{"compound": "SiHCl3 adsorbed at 3.4 acac nm⁻² precoverage on the Si-terminated CoSi2(111) surface", "system": "1.49 nm² cell, acac: acetylacetonate", "method": "rev-vdW-DF2", "remark": "this method missed its lab check on clean surfaces; the layer rearranges into a lower form than its reference; the layer has a lower arrangement that the search missed; the clean surface's cell may differ in width", "change in adsorption energy from the clean surface (positive if weaker) [eV]": 0.07}
{"compound": "atomic I adsorbed on Co/Si-terminated CoSi(100) precovered with 1.9 (EtCp) per nm²", "system": "1.56 nm² cell", "method": "optB88-vdW//rev-vdW-DF2", "remark": "the same calculation in rev-vdW-DF2 missed its lab check on clean surfaces; the clean surface's cell may differ in width", "change in adsorption energy from the clean surface (positive if weaker) [eV]": -0.16}
{"compound": "RuCl4 on Cl-precovered Ru(0001) (5.9 Cl/nm²)", "system": "simulation cell of 1.02 nm² in the surface plane", "method": "optB88-vdW//rev-vdW-DF2", "remark": "the same calculation in rev-vdW-DF2 missed its lab check on clean surfaces; an adsorbed state may be short-lived; it may split as it lands", "change in adsorption energy from the clean surface (positive if weaker) [eV]": 3.06}
{"compound": "SiHCl2 adsorbed on Si-terminated IrSi(011) (axes b < a < c) precovered with 4.4 PF3 per nm²", "system": "1.57 nm² cell", "method": "optB88-vdW//rev-vdW-DF2", "remark": "the same calculation in rev-vdW-DF2 missed its lab check on clean surfaces; an adsorbed state may be short-lived", "change in adsorption energy from the clean surface (positive if weaker) [eV]": 1.45}
{"compound": "HCOOH on Mo(321) in the presence of preadsorbed acac (1.8 ligands/nm²)", "system": "1.67 nm² cell, acac: acetylacetonate", "method": "RPBE//rev-vdW-DF2", "remark": "the same calculation in rev-vdW-DF2 missed its lab check on clean surfaces; the layer has a lower arrangement that the search missed; the clean surface's cell may differ in width", "change in adsorption energy from the clean surface (positive if weaker) [eV]": 0.18}
{"compound": "SiH3N(CH3)2 on Ni/Si-terminated NiSi(111) in the presence of preadsorbed N(CH3)2 (3.5 × 10¹⁴ cm⁻²)", "system": "simulation cell of 1.16 nm² in the surface plane", "method": "rev-vdW-DF2", "remark": "this method missed its lab check on clean surfaces; an adsorbed state may be short-lived; it may split as it lands; it binds differently on the clean surface", "change in adsorption energy from the clean surface (positive if weaker) [eV]": 0.85}
{"compound": "OOH on Cl-precovered Rh(111) (6.0 Cl/nm²)", "system": "simulation cell of 1.01 nm² in the surface plane", "method": "rev-vdW-DF2", "remark": "this method missed its lab check on clean surfaces; an adsorbed state may be short-lived; a bond is so stretched that an adsorbate may be little more than its pieces; includes a transfer of charge that depends on the cell, and is probably overstated", "change in adsorption energy from the clean surface (positive if weaker) [eV]": 0.41}
{"compound": "SiH2Cl2 adsorbed on Ni-terminated δ-Ni2Si(100) (axes b < a < c) precovered with 22.9 Ni per nm²", "system": "simulation cell of 1.05 nm² in the surface plane", "method": "rev-vdW-DF2", "remark": "this method missed its lab check on clean surfaces; an adsorbed state may be short-lived; it may split as it lands; it binds differently on the clean surface", "change in adsorption energy from the clean surface (positive if weaker) [eV]": 0.88}
{"compound": "H adatom on Ir(211) precovered with 2.2 hexafluoroacetylacetonate per nm²", "system": "1.82 nm² cell, hfac: hexafluoroacetylacetonate", "method": "optB88-vdW//rev-vdW-DF2", "remark": "the same calculation in rev-vdW-DF2 missed its lab check on clean surfaces; the clean surface's cell may differ in width", "change in adsorption energy from the clean surface (positive if weaker) [eV]": 0.19}
{"compound": "Ti(CH3)Cl3 adsorbate on the Si termination of TiSi2(111) (C54 structure) with an existing iodine adlayer of 5.9 atoms nm⁻²", "system": "simulation cell of 1.36 nm² in the surface plane", "method": "r²SCAN+rVV10//rev-vdW-DF2", "remark": "the same calculation in rev-vdW-DF2 missed its lab check on clean surfaces; an adsorbed state may be short-lived; the layer has a lower arrangement that the search missed; it binds differently on the clean surface", "change in adsorption energy from the clean surface (positive if weaker) [eV]": 0.63}
{"compound": "Si2H6 adsorbed on Si-terminated NbSi2(10-12) precovered with 3.9 N(CH3)2 per nm²", "system": "1.53 nm² cell", "method": "rev-vdW-DF2", "remark": "this method missed its lab check on clean surfaces; the layer rearranges into a higher form than its reference, and a lower one may exist; an adsorbed state may be short-lived; it may split as it lands", "change in adsorption energy from the clean surface (positive if weaker) [eV]": 0.65}
{"compound": "H2 on Si-precovered (14.4 Si/nm²) Ru/Si-terminated CsCl-type RuSi(110)", "system": "simulation cell of 0.97 nm² in the surface plane", "method": "RPBE//rev-vdW-DF2", "remark": "the same calculation in rev-vdW-DF2 missed its lab check on clean surfaces; it binds differently on the clean surface", "change in adsorption energy from the clean surface (positive if weaker) [eV]": 0.15}
{"compound": "SiH4* on Si-terminated RhSi(011) (MnP prototype, b < a < c) at a preadsorbed Si coverage of 12.6 nm⁻²", "system": "simulation cell of 1.58 nm² in the surface plane", "method": "r²SCAN+rVV10//rev-vdW-DF2", "remark": "the same calculation in rev-vdW-DF2 missed its lab check on clean surfaces; the search may have missed a lower arrangement of the layer; it binds differently on the clean surface", "change in adsorption energy from the clean surface (positive if weaker) [eV]": 0.24}
{"compound": "Cu(acac)2 adsorbed on Al-terminated θ-CuAl2(001) precovered with 2.7 CH3CH(CH2)CH3 per nm²", "system": "1.83 nm² cell, acac: acetylacetonate", "method": "RPBE//rev-vdW-DF2", "remark": "the same calculation in rev-vdW-DF2 missed its lab check on clean surfaces; the surface itself rearranges; the layer rearranges into a higher form than its reference, and a lower one may exist; it may split as it lands; the search may have missed a lower arrangement of the layer; the clean surface was searched harder than the layer", "change in adsorption energy from the clean surface (positive if weaker) [eV]": 1.84}
{"compound": "SiH3SiHSiH3 adsorbed on Si-terminated tetragonal MoSi2(112) precovered with 2.4 (CH3)3CN per nm²", "system": "simulation cell of 1.65 nm² in the surface plane", "method": "optB88-vdW//rev-vdW-DF2", "remark": "the same calculation in rev-vdW-DF2 missed its lab check on clean surfaces; the layer rearranges into a higher form than its reference, and a lower one may exist; the clean surface's cell may differ in width", "change in adsorption energy from the clean surface (positive if weaker) [eV]": 0.55}
{"compound": "Al(CH3)3 adsorbate on gamma-TiAl(110) (Al termination) precovered with I at 6.6 nm⁻²", "system": "simulation cell of 1.37 nm² in the surface plane", "method": "r²SCAN+rVV10//rev-vdW-DF2", "remark": "the same calculation in rev-vdW-DF2 missed its lab check on clean surfaces; the surface itself rearranges; an adsorbed state may be short-lived; may include a further rebuilding of the surface; the slab's lower magnetic state isn't used; it binds differently on the clean surface", "change in adsorption energy from the clean surface (positive if weaker) [eV]": 0.64}
{"compound": "TaBr5 adsorbed on Si-terminated TaSi2(10-12) with 11.8 × 10¹⁴ atoms/cm² of predeposited Si", "system": "simulation cell of 1.53 nm² in the surface plane", "method": "optB88-vdW//rev-vdW-DF2", "remark": "the same calculation in rev-vdW-DF2 missed its lab check on clean surfaces; an adsorbed state may be short-lived; the clean surface was searched harder than the layer", "change in adsorption energy from the clean surface (positive if weaker) [eV]": 0.48}
{"compound": "HF adsorbate on Si-terminated Mo3Si(110) bearing 8.9 F atoms nm⁻²", "system": "simulation cell of 1.35 nm² in the surface plane", "method": "optB88-vdW//rev-vdW-DF2", "remark": "the same calculation in rev-vdW-DF2 missed its lab check on clean surfaces; the surface itself rearranges; it binds differently on the clean surface", "change in adsorption energy from the clean surface (positive if weaker) [eV]": -0.66}
{"compound": "Al(CH3)2 adsorbed on Al-terminated RuAl(100) precovered with 1.9 chd per nm²", "system": "1.61 nm² cell, chd: 1,3-cyclohexadiene", "method": "r²SCAN+rVV10//rev-vdW-DF2", "remark": "the same calculation in rev-vdW-DF2 missed its lab check on clean surfaces; the program warned about an electronic state; the clean surface's cell may differ in width", "change in adsorption energy from the clean surface (positive if weaker) [eV]": -0.38}
{"compound": "SiH2Cl2 on PtSi(011) (axes b < a < c), Si termination, precovered with 17.7 Pt per nm²", "system": "simulation cell of 1.58 nm² in the surface plane", "method": "optB88-vdW//rev-vdW-DF2", "remark": "the same calculation in rev-vdW-DF2 missed its lab check on clean surfaces; an adsorbed state may be short-lived; it may split as it lands; it binds differently on the clean surface", "change in adsorption energy from the clean surface (positive if weaker) [eV]": -0.26}